Calculations on the etch step (*O)2Si(OH)2 + HF(g) + H2O(g) → (*O)2SiF(OH) + H2O(g) + H2O(g) (HF replacing OH, with H2O as the proton's relay) on α-quartz SiO2(0001) with 9.7 geminal OH groups per nm² (periodic surface cell, 1.44 nm² in area) with r2SCAN+rVV10 (remark: not checked against measurements) yield a total co-adsorption energy of the two molecules in the initial state, negative for binding of -1.08 eV, a net reaction energy including product desorption, relative to the separated reactants of -0.12 eV, a ΔE from separated reactants to adsorbed products, prior to desorption of -1.31 eV and a desorption energy of the two gaseous products together of 1.20 eV.